Relaxed structures from a DFT study of Nb on Hf's site near the interface of amorphous HfO2 on amorphous InGaZn4O7

They can include metastable forms and reference structures, such as a clean host or a free molecule. Learned potentials proposed many of the starting structures, and made any amorphous part.

A periodic cell (Ga11Hf39In11NbO157Zn44, charge +1), relaxed in r2SCAN:
263
Lattice="11 0 0 0 11 0 0 0 26.5684" pbc="T T T"
O 4.35 8.587 0.18
O 10.96 7.128 0.57
O 2.938 6.455 0.663
In 1.438 2.526 0.85
O 9.699 9.48 0.931
O 6.696 8.913 1.045
Zn 0.112 10.805 1.051
Zn 7.315 7.07 1.159
O 6.154 5.499 1.263
O 1.851 9.969 1.362
Zn 5.895 1.765 1.51
O 1.233 4.481 1.476
Zn 2.813 8.338 1.48
O 5.139 10.973 1.575
In 7.972 10.393 1.76
O 10.818 1.568 2.031
Zn 4.413 5.976 1.976
Zn 3.277 0.049 2.151
Zn 10.15 7.878 2.212
O 7.767 1.377 2.376
O 2.586 1.847 2.482
O 5.316 3.254 2.537
Zn 5.469 9.107 2.63
O 8.845 4.09 2.689
Zn 6.871 4.347 2.691
Ga 9.259 2.332 2.807
O 8.406 7.232 2.803
O 4.171 7.754 2.895
Zn 1.438 5.163 3.225
O 3.422 5.387 3.614
Zn 0.948 1.834 3.72
O 0.084 6.498 3.663
O 6.993 9.915 3.681
In 3.694 3.2 3.757
O 10.221 9.168 3.938
O 3.961 10.545 4.001
In 8.998 5.691 4.134
Zn 5.742 0.246 4.411
O 1.677 3.516 4.45
O 9.94 1.861 4.539
O 7.033 4.878 4.61
Ga 3.565 7.007 4.635
O 2.152 8.349 4.574
Zn 8.209 8.727 4.599
Ga 0.371 7.943 4.784
Zn 10.146 10.93 4.762
O 5.008 2.061 5.033
O 1.252 0.292 5.098
Ga 2.712 10.017 5.179
Zn 6.358 3.356 5.496
O 8.237 7.17 5.704
O 5.016 7.376 5.716
Zn 1.018 4.69 5.923
O 10.018 4.951 5.866
Zn 9.546 3.059 6.127
Zn 6.487 6.134 6.102
O 8.864 10.349 6.114
O 2.369 6.097 6.244
O 5.978 10.844 6.407
Ga 1.164 1.359 6.645
O 0.068 7.923 6.589
O 7.749 2.407 6.731
Zn 4.66 1.319 6.785
Zn 5.338 8.972 6.761
Ga 7.671 0.491 6.937
O 0.445 3.004 6.939
O 5.33 4.498 6.883
O 3.274 9.481 6.89
In 9.441 6.561 7.342
O 2.836 1.126 7.389
Zn 10.204 9.56 7.401
Zn 3.689 5.301 7.472
Zn 1.981 7.677 7.547
O 0.052 0.326 7.699
O 7.608 5.517 7.995
In 6.555 3.664 8.443
O 6.336 8.346 8.363
O 5.211 2.024 8.522
Ga 2.653 10.468 8.467
Zn 0.629 3.883 8.736
O 10.675 5.568 8.731
O 7.698 0.272 8.75
O 3.479 6.919 8.834
O 9.388 8.379 8.767
O 1.425 9.112 8.819
O 2.594 4.161 8.865
Zn 3.294 2.373 9.224
Ga 0.221 0.933 9.446
Zn 4.632 8.364 9.473
Zn 5.755 0.528 9.598
In 6.726 6.468 9.626
O 4.19 10.26 9.588
O 2.03 0.79 9.818
O 10.672 2.603 9.843
In 7.709 9.342 9.819
O 5.332 4.902 10.031
In 10.94 8.939 10.319
Zn 8.252 1.372 10.409
O 7.345 3.137 10.432
In 3.287 5.523 10.424
O 10.097 10.867 10.379
Ga 10.262 5.928 10.459
O 8.417 6.132 10.896
O 6.052 8.008 10.882
O 4.02 2.135 11.063
O 0.553 7.104 11.059
O 6.898 10.982 11.09
Zn 5.545 3.357 11.379
In 3.351 0.022 11.516
O 8.938 8.857 11.522
Zn 8.401 4.286 11.666
O 10.399 4.574 11.717
Zn 10.761 2.655 11.81
O 1.604 9.832 11.9
O 2.307 4.602 12.049
O 3.726 6.905 12.085
Zn 2.097 7.997 12.123
O 9.058 1.604 12.247
Zn 9.417 10.635 12.241
Zn 2.672 2.667 12.458
Zn 8.305 7.37 12.575
Ga 5.18 7.955 12.61
O 4.714 9.758 12.59
Zn 6.392 10.768 12.941
Zn 0.655 5.457 12.98
O 0.95 1.907 13.088
O 5.138 4.016 13.184
O 3.679 0.977 13.457
Zn 3.517 5.157 13.548
O 6.552 6.997 13.453
O 8.194 4.094 13.612
Zn 1.06 10.921 13.641
O 6.479 1.613 13.748
O 1.412 7.155 13.716
Ga 8.215 2.243 13.799
O 10.241 9.972 13.849
O 9.541 6.664 13.939
Zn 6.477 5.047 14.1
Zn 10.772 8.127 14.282
O 7.203 9.586 14.297
O 2.881 3.238 14.454
O 0.061 4.298 14.517
Zn 4.1 10.291 14.579
Hf 4.769 2.256 14.68
O 4.576 8.249 14.717
O 2.194 9.759 14.853
O 9.212 1.424 15.081
Nb 1.117 2.771 15.207
Hf 9.369 5.21 15.344
O 3.189 5.827 15.348
Hf 2.598 7.762 15.346
Hf 8.785 10.343 15.367
O 1.147 0.94 15.49
Hf 6.566 7.848 15.528
O 7.357 5.925 15.674
O 4.803 0.688 16.008
O 5.23 3.826 15.977
O 0.685 7.855 16.116
O 8.509 8.387 16.183
O 8.242 3.79 16.29
O 10.395 10.026 16.526
O 7.632 0.427 16.675
O 10.777 2.887 16.699
O 2.154 3.351 16.828
Hf 1.418 10.314 16.869
Hf 3.576 4.799 17.049
O 5.345 6.496 17.023
O 5.908 9.059 17.038
O 2.946 8.792 17.138
Hf 8.872 2.08 17.175
O 9.914 6.006 17.162
Hf 6.687 4.687 17.421
Hf 10.178 8.104 17.416
Hf 5.862 0.028 17.667
O 1.925 0.795 18.048
Hf 4.475 7.919 18.192
O 10.115 0.964 18.352
Hf 0.845 2.395 18.436
O 7.316 2.822 18.386
O 3.026 6.267 18.377
O 4.922 4.22 18.494
O 0.485 9.367 18.572
O 7.71 5.793 18.79
O 9.914 3.466 19.043
O 8.887 8.643 19.005
O 4.672 9.876 18.958
O 7.362 0.128 19.147
O 5.06 1.469 19.191
Hf 9.658 5.424 19.195
O 2.177 3.848 19.302
O 0.295 6.873 19.337
Hf 9.285 10.654 19.633
O 5.665 7.483 19.856
Hf 4.061 3.2 20.03
Hf 1.866 5.705 20.154
Hf 7.074 1.961 20.252
Hf 7.662 7.798 20.378
Hf 1.046 8.807 20.377
O 0.689 1.949 20.473
O 2.385 10.314 20.583
Hf 4.346 10.966 20.564
O 2.742 7.616 20.679
O 8.92 1.259 20.816
O 10.879 4.81 20.853
O 8.928 6.435 20.986
O 5.704 3.289 21.122
O 10.836 10.353 21.057
O 3.322 1.645 21.191
O 3.574 5.001 21.187
Hf 10.106 2.833 21.393
O 8.323 9.592 21.374
O 6.121 0.577 21.516
O 8.103 3.466 21.516
Hf 4.684 7.434 21.684
Hf 1.579 0.727 21.846
O 4.706 9.477 21.934
O 10.928 7.997 22.088
O 6.697 8.034 22.232
O 1.432 5.958 22.35
Hf 10.213 5.921 22.53
O 5.779 5.899 22.59
Hf 6.591 4.149 22.748
Hf 6.576 10.097 22.807
O 10.818 1.219 22.895
Hf 9.896 9.944 22.913
O 1.751 3.26 22.964
O 1.56 9.759 23.042
O 10.299 3.892 23.168
Hf 2.988 4.677 23.156
O 3.593 7.276 23.378
O 8.338 5.579 23.52
Hf 1.547 7.731 23.456
O 8.276 0.076 23.556
O 4.635 3.489 23.622
O 2.37 1.001 23.813
O 8.794 8.411 23.864
Hf 7.123 7.121 24.158
O 5.773 0.55 24.289
Hf 0.537 2.467 24.463
O 10.965 6.773 24.498
O 7.224 3.435 24.583
O 6.014 8.883 24.575
Hf 4.093 1.904 24.848
Zn 9.154 4.092 24.813
O 10.762 9.755 24.818
Hf 7.687 1.405 24.946
O 2.473 5.669 24.874
O 9.509 2.088 25.138
Hf 1.853 10.449 25.065
O 5.607 6.086 25.234
O 2.165 8.418 25.274
Hf 3.905 7.147 25.485
O 2.502 2.907 25.642
O 0.021 4.097 25.695
Hf 9.852 8.149 25.697
O 3.685 0.049 25.794
O 8.178 7.068 25.961
O 0.808 0.927 26.058
Zn 5.919 4.379 26.153
Hf 5.522 10.127 26.176
O 5.428 2.508 26.281
Hf 1.087 5.653 26.407
O 7.338 0.214 26.455

A periodic cell (Ga11Hf39In11NbO157Zn44, net moment 1 μB), relaxed in r2SCAN:
263
Lattice="11 0 0 0 11 0 0 0 26.5684" pbc="T T T"
O 4.353 8.58 0.162
O 10.954 7.122 0.562
O 2.938 6.445 0.653
In 1.441 2.526 0.856
O 9.7 9.473 0.924
O 6.689 8.911 1.05
Zn 0.101 10.81 1.056
O 6.151 5.496 1.248
Zn 7.311 7.068 1.161
O 1.866 9.977 1.269
Zn 5.892 1.764 1.517
O 1.226 4.482 1.47
Zn 2.823 8.34 1.477
O 5.138 10.973 1.561
In 7.974 10.385 1.767
O 10.814 1.568 2.022
Zn 4.412 5.962 1.977
Zn 3.275 0.046 2.14
Zn 10.146 7.869 2.215
O 7.764 1.379 2.355
O 2.582 1.837 2.482
O 5.292 3.265 2.509
O 8.836 4.092 2.673
Zn 6.86 4.341 2.687
Zn 5.468 9.104 2.65
Ga 9.252 2.334 2.803
O 8.399 7.228 2.792
O 4.164 7.749 2.878
Zn 1.428 5.163 3.226
O 3.416 5.384 3.604
O 0.077 6.504 3.648
Zn 0.94 1.834 3.723
O 6.99 9.918 3.682
In 3.691 3.199 3.765
O 10.218 9.169 3.926
O 3.962 10.532 3.984
In 8.989 5.691 4.129
Zn 5.739 0.25 4.417
O 1.665 3.519 4.438
O 9.933 1.862 4.53
O 2.148 8.351 4.549
O 7.022 4.879 4.597
Ga 3.554 6.999 4.636
Zn 8.209 8.743 4.622
Ga 0.369 7.945 4.778
Zn 10.146 10.932 4.759
O 5.012 2.061 5.026
O 1.25 0.289 5.091
Ga 2.713 10.014 5.173
Zn 6.365 3.356 5.505
O 8.235 7.168 5.699
O 5.021 7.383 5.689
Zn 1.018 4.691 5.919
O 10.019 4.954 5.858
Zn 9.548 3.059 6.127
Zn 6.483 6.134 6.099
O 8.862 10.338 6.108
O 2.377 6.1 6.228
O 5.973 10.843 6.408
Ga 1.167 1.357 6.642
O 0.074 7.923 6.585
O 7.753 2.404 6.729
Zn 4.663 1.33 6.786
Zn 5.336 8.968 6.753
Ga 7.671 0.488 6.931
O 0.447 3.004 6.936
O 5.335 4.501 6.883
O 3.268 9.47 6.884
In 9.444 6.558 7.34
O 2.838 1.118 7.385
Zn 10.209 9.559 7.396
Zn 3.685 5.291 7.468
Zn 1.984 7.678 7.544
O 0.051 0.326 7.698
O 7.62 5.514 7.992
In 6.57 3.656 8.44
O 6.337 8.342 8.356
O 5.208 2.025 8.531
Ga 2.657 10.466 8.466
O 7.702 0.269 8.747
Zn 0.628 3.883 8.731
O 10.685 5.574 8.736
O 3.472 6.916 8.83
O 9.396 8.38 8.768
O 1.431 9.11 8.828
O 2.594 4.157 8.865
Zn 3.297 2.373 9.227
Ga 0.224 0.935 9.443
Zn 4.632 8.36 9.455
Zn 5.763 0.517 9.585
In 6.724 6.462 9.618
O 4.192 10.257 9.591
O 2.033 0.791 9.819
O 10.672 2.604 9.847
In 7.71 9.337 9.812
O 5.329 4.901 10.044
In 10.937 8.937 10.314
Zn 8.256 1.375 10.405
O 7.347 3.136 10.448
In 3.285 5.52 10.421
O 10.104 10.87 10.386
Ga 10.264 5.928 10.462
O 8.418 6.135 10.903
O 6.047 8.009 10.877
O 4.01 2.14 11.078
O 0.548 7.107 11.08
O 6.904 10.984 11.092
Zn 5.542 3.357 11.378
In 3.359 0.025 11.514
O 8.937 8.86 11.527
Zn 8.401 4.287 11.667
O 10.397 4.577 11.727
Zn 10.762 2.656 11.809
O 1.613 9.84 11.92
O 2.304 4.607 12.06
O 3.726 6.898 12.109
Zn 2.098 7.999 12.124
Zn 9.415 10.635 12.239
O 9.062 1.604 12.255
Zn 2.667 2.674 12.463
Zn 8.305 7.369 12.569
Ga 5.185 7.957 12.592
O 4.717 9.759 12.606
Zn 6.399 10.769 12.937
Zn 0.661 5.463 12.979
O 0.944 1.92 13.107
O 5.14 4.013 13.198
O 3.677 0.978 13.472
Zn 3.526 5.173 13.542
O 6.548 7.007 13.458
O 8.2 4.099 13.626
Zn 1.066 10.924 13.642
O 1.411 7.165 13.727
O 6.482 1.612 13.76
Ga 8.216 2.246 13.798
O 9.534 6.676 13.95
O 10.239 9.982 13.857
Zn 6.481 5.055 14.093
Zn 10.77 8.136 14.278
O 7.195 9.592 14.309
O 2.88 3.242 14.467
O 0.065 4.31 14.529
Zn 4.104 10.293 14.584
Hf 4.769 2.257 14.681
O 4.572 8.255 14.745
O 2.196 9.766 14.869
O 9.21 1.433 15.09
Nb 1.115 2.773 15.205
Hf 9.366 5.214 15.341
O 3.187 5.83 15.352
Hf 2.598 7.766 15.351
Hf 8.781 10.35 15.367
O 1.143 0.942 15.5
Hf 6.561 7.853 15.529
O 7.351 5.928 15.677
O 4.806 0.692 16.019
O 5.228 3.823 15.991
O 0.682 7.873 16.124
O 8.505 8.393 16.186
O 8.243 3.8 16.304
O 10.385 10.035 16.535
O 7.63 0.431 16.68
O 10.776 2.89 16.704
O 2.152 3.347 16.839
Hf 1.41 10.313 16.87
Hf 3.575 4.793 17.045
O 5.345 6.495 17.032
O 5.909 9.058 17.049
Hf 8.872 2.084 17.178
O 9.913 6.012 17.163
O 2.936 8.79 17.155
Hf 6.684 4.693 17.424
Hf 10.168 8.109 17.415
Hf 5.863 0.027 17.671
O 1.925 0.789 18.055
Hf 4.471 7.918 18.196
O 10.116 0.969 18.357
Hf 0.847 2.391 18.437
O 7.314 2.824 18.392
O 3.023 6.259 18.377
O 4.92 4.222 18.502
O 0.465 9.376 18.583
O 7.71 5.799 18.795
O 9.913 3.467 19.048
O 8.88 8.644 19.005
O 4.671 9.874 18.965
O 7.367 0.128 19.149
O 5.059 1.467 19.194
Hf 9.66 5.426 19.195
O 2.176 3.841 19.311
O 0.299 6.874 19.339
Hf 9.292 10.652 19.634
O 5.664 7.481 19.857
Hf 4.061 3.198 20.032
Hf 1.868 5.703 20.152
Hf 7.077 1.959 20.253
Hf 7.661 7.794 20.377
Hf 1.047 8.805 20.379
O 0.691 1.945 20.477
O 2.386 10.312 20.59
Hf 4.347 10.964 20.569
O 2.748 7.616 20.672
O 8.923 1.258 20.817
O 10.882 4.811 20.85
O 8.934 6.437 20.984
O 5.705 3.286 21.123
O 10.84 10.354 21.064
O 3.324 1.643 21.2
O 3.575 4.997 21.187
Hf 10.108 2.833 21.391
O 8.327 9.591 21.374
O 6.123 0.574 21.514
O 8.104 3.465 21.515
Hf 4.685 7.436 21.684
Hf 1.581 0.724 21.858
O 4.708 9.477 21.937
O 10.933 7.998 22.084
O 6.7 8.034 22.228
O 1.436 5.958 22.346
Hf 10.216 5.922 22.531
O 5.781 5.898 22.579
Hf 6.592 4.15 22.747
Hf 6.585 10.096 22.807
O 10.816 1.217 22.896
Hf 9.899 9.948 22.919
O 1.75 3.251 22.963
O 1.566 9.758 23.054
O 10.299 3.893 23.162
Hf 2.985 4.669 23.154
O 3.594 7.278 23.378
O 8.34 5.582 23.513
Hf 1.549 7.731 23.458
O 8.279 0.081 23.556
O 4.636 3.488 23.618
O 2.361 0.997 23.826
O 8.796 8.413 23.86
Hf 7.125 7.123 24.156
O 5.78 0.552 24.277
Hf 0.536 2.457 24.468
O 10.961 6.772 24.489
O 7.23 3.444 24.58
O 6.029 8.887 24.567
Hf 4.097 1.901 24.846
Zn 9.158 4.09 24.81
O 10.762 9.755 24.821
O 2.469 5.661 24.865
Hf 7.677 1.406 24.952
O 9.505 2.088 25.134
Hf 1.858 10.441 25.095
O 5.609 6.08 25.22
O 2.158 8.403 25.277
Hf 3.904 7.133 25.484
O 2.515 2.905 25.65
O 0.025 4.095 25.686
Hf 9.851 8.15 25.7
O 3.699 0.046 25.782
O 8.175 7.07 25.956
O 0.803 0.935 26.053
Zn 5.931 4.373 26.154
Hf 5.531 10.12 26.18
O 5.458 2.49 26.264
O 7.355 0.191 26.443
Hf 1.088 5.651 26.406

A periodic cell (Ga11Hf39In11NbO157Zn44, charge +1), relaxed in HSE06:
263
Lattice="11 0 0 0 11 0 0 0 26.5684" pbc="T T T"
O 4.354 8.585 0.159
O 2.932 6.46 0.645
O 10.956 7.126 0.564
In 1.452 2.525 0.84
O 9.694 9.483 0.94
O 6.695 8.915 1.037
Zn 0.114 10.81 1.045
Zn 7.318 7.07 1.153
O 6.143 5.504 1.268
O 1.852 9.977 1.368
Zn 5.902 1.762 1.491
O 1.239 4.477 1.451
Zn 2.813 8.345 1.453
O 5.131 10.972 1.561
In 7.962 10.395 1.74
O 10.835 1.581 2.022
Zn 4.404 6.002 1.973
Zn 3.273 0.061 2.158
Zn 10.154 7.871 2.213
O 7.794 1.371 2.344
O 2.592 1.864 2.472
O 5.331 3.234 2.549
Zn 5.463 9.121 2.614
O 8.846 4.087 2.696
Zn 6.868 4.352 2.694
Ga 9.27 2.332 2.79
O 8.412 7.219 2.811
O 4.157 7.772 2.89
Zn 1.445 5.158 3.202
O 3.429 5.394 3.612
Zn 0.955 1.844 3.719
In 3.703 3.204 3.745
O 0.089 6.489 3.671
O 6.996 9.915 3.666
O 10.226 9.156 3.949
O 3.951 10.551 4.009
In 9.003 5.675 4.137
Zn 5.732 0.232 4.43
O 1.694 3.524 4.436
O 9.946 1.861 4.519
Zn 8.211 8.682 4.536
O 7.041 4.87 4.612
Ga 3.567 7.014 4.63
O 2.149 8.344 4.6
Ga 0.369 7.93 4.794
Zn 10.141 10.929 4.763
O 4.997 2.078 5.04
O 1.255 0.298 5.104
Ga 2.708 10.017 5.186
Zn 6.358 3.359 5.519
O 8.244 7.158 5.703
O 5.018 7.386 5.703
Zn 1.022 4.679 5.915
O 10.018 4.945 5.863
Zn 9.554 3.048 6.117
Zn 6.484 6.137 6.084
O 8.868 10.38 6.121
O 2.372 6.088 6.253
O 5.979 10.854 6.413
O 0.056 7.913 6.595
Ga 1.17 1.346 6.659
O 7.754 2.408 6.738
Zn 4.657 1.331 6.789
Zn 5.332 8.971 6.776
Ga 7.668 0.499 6.947
O 0.453 2.991 6.937
O 5.345 4.513 6.903
O 3.274 9.489 6.895
In 9.437 6.547 7.34
O 2.838 1.118 7.397
Zn 10.177 9.556 7.386
Zn 3.688 5.302 7.49
Zn 1.982 7.669 7.555
O 0.079 0.303 7.715
O 7.617 5.517 8.025
O 6.327 8.345 8.384
O 5.221 2.037 8.526
In 6.552 3.678 8.458
Ga 2.654 10.462 8.479
Zn 0.627 3.882 8.739
O 10.661 5.565 8.738
O 7.694 0.263 8.755
O 9.371 8.379 8.761
O 1.44 9.098 8.838
O 2.598 4.16 8.889
O 3.481 6.909 8.854
Zn 3.299 2.368 9.235
Ga 0.238 0.92 9.455
Zn 4.629 8.358 9.501
Zn 5.751 0.52 9.586
In 6.732 6.469 9.637
O 4.189 10.256 9.599
O 2.042 0.783 9.822
In 7.698 9.341 9.823
O 10.699 2.588 9.851
O 5.34 4.908 10.043
In 10.914 8.928 10.28
Zn 8.237 1.369 10.421
O 7.342 3.139 10.435
In 3.304 5.519 10.436
O 10.119 10.854 10.385
Ga 10.256 5.929 10.464
O 8.416 6.126 10.902
O 6.062 7.997 10.891
O 4.019 2.125 11.073
O 0.52 7.126 11.058
O 6.897 10.979 11.086
Zn 5.539 3.35 11.387
In 3.36 0.02 11.526
O 8.926 8.857 11.507
Zn 8.409 4.283 11.668
O 10.405 4.575 11.714
Zn 10.759 2.651 11.818
O 1.627 9.858 11.924
O 2.323 4.613 12.06
O 3.719 6.935 12.058
Zn 2.074 8.006 12.113
Zn 9.431 10.62 12.237
O 9.057 1.599 12.251
Zn 2.677 2.672 12.474
Zn 8.302 7.371 12.572
Ga 5.173 7.958 12.612
O 4.721 9.761 12.596
Zn 6.39 10.775 12.94
Zn 0.655 5.45 12.993
O 0.953 1.93 13.108
O 5.14 4.018 13.195
O 3.691 0.981 13.462
O 6.544 7.005 13.459
O 8.194 4.089 13.615
Zn 3.514 5.144 13.57
Zn 1.065 10.929 13.649
O 6.479 1.618 13.748
O 1.414 7.16 13.714
Ga 8.213 2.241 13.797
O 9.537 6.664 13.941
O 10.236 9.977 13.857
Zn 6.485 5.05 14.105
Zn 10.769 8.126 14.285
O 7.208 9.594 14.305
O 2.884 3.233 14.471
O 0.064 4.295 14.538
Zn 4.096 10.294 14.588
Hf 4.772 2.259 14.686
O 4.572 8.247 14.718
O 2.195 9.77 14.876
O 9.189 1.425 15.09
Nb 1.121 2.773 15.217
Hf 9.365 5.215 15.349
Hf 2.594 7.768 15.344
O 3.18 5.833 15.362
Hf 8.787 10.347 15.378
O 1.148 0.958 15.496
Hf 6.571 7.858 15.522
O 7.358 5.933 15.68
O 4.815 0.693 16.01
O 5.229 3.831 15.985
O 0.683 7.865 16.111
O 8.514 8.393 16.182
O 8.242 3.803 16.301
O 10.396 10.03 16.535
O 7.638 0.423 16.695
O 10.776 2.876 16.694
O 2.141 3.361 16.823
Hf 1.418 10.315 16.872
O 5.343 6.488 17.03
O 5.908 9.056 17.037
Hf 3.576 4.802 17.057
O 2.948 8.782 17.137
Hf 8.872 2.087 17.177
O 9.916 6.015 17.164
Hf 6.684 4.694 17.425
Hf 10.181 8.109 17.416
Hf 5.865 0.026 17.669
O 1.917 0.797 18.047
Hf 4.481 7.921 18.185
O 10.104 0.968 18.359
Hf 0.838 2.395 18.434
O 7.317 2.825 18.387
O 3.032 6.268 18.389
O 4.919 4.213 18.496
O 0.501 9.352 18.564
O 7.713 5.802 18.793
O 9.919 3.469 19.04
O 8.894 8.647 19.008
O 4.67 9.876 18.953
O 7.351 0.126 19.157
O 5.061 1.465 19.193
Hf 9.659 5.426 19.195
O 2.179 3.849 19.291
O 0.298 6.868 19.341
Hf 9.272 10.659 19.639
O 5.666 7.493 19.859
Hf 4.054 3.196 20.029
Hf 7.066 1.962 20.249
Hf 1.869 5.704 20.151
Hf 7.666 7.795 20.373
Hf 1.046 8.806 20.374
O 0.684 1.952 20.471
O 2.387 10.306 20.595
Hf 4.347 10.964 20.561
O 2.732 7.609 20.697
O 8.91 1.262 20.816
O 10.873 4.81 20.848
O 8.933 6.437 20.982
O 10.832 10.348 21.048
O 5.697 3.284 21.12
O 3.317 1.637 21.178
O 3.56 4.981 21.188
Hf 10.098 2.833 21.382
O 8.325 9.589 21.373
O 6.114 0.576 21.516
O 8.094 3.463 21.509
Hf 4.69 7.442 21.684
Hf 1.573 0.728 21.839
O 4.713 9.478 21.932
O 10.931 7.992 22.084
O 6.702 8.035 22.226
O 1.424 5.95 22.35
Hf 10.213 5.917 22.524
O 5.779 5.905 22.585
Hf 6.584 4.149 22.738
Hf 6.582 10.096 22.8
O 10.819 1.217 22.889
Hf 9.908 9.932 22.911
O 1.746 3.251 22.963
O 1.525 9.761 23.04
O 10.292 3.89 23.153
Hf 2.976 4.669 23.152
O 3.59 7.274 23.371
Hf 1.547 7.726 23.446
O 8.337 5.578 23.516
O 8.282 0.061 23.555
O 4.625 3.496 23.618
O 2.374 0.991 23.799
O 8.806 8.403 23.861
Hf 7.129 7.125 24.152
O 5.779 0.553 24.285
Hf 0.531 2.467 24.457
O 10.971 6.778 24.495
O 7.22 3.416 24.557
O 6.028 8.889 24.563
Hf 4.091 1.902 24.837
Zn 9.147 4.084 24.795
O 10.759 9.755 24.826
Hf 7.692 1.397 24.93
O 2.471 5.673 24.865
O 9.507 2.092 25.134
Hf 1.849 10.453 25.05
O 5.609 6.094 25.228
O 2.172 8.425 25.254
Hf 3.901 7.146 25.472
O 2.496 2.901 25.63
O 0.019 4.103 25.677
Hf 9.855 8.149 25.694
O 3.687 0.048 25.772
O 0.813 0.933 26.049
O 8.182 7.069 25.955
Zn 5.901 4.388 26.153
Hf 5.52 10.128 26.165
O 5.409 2.522 26.274
O 7.326 0.221 26.445
Hf 1.082 5.652 26.389
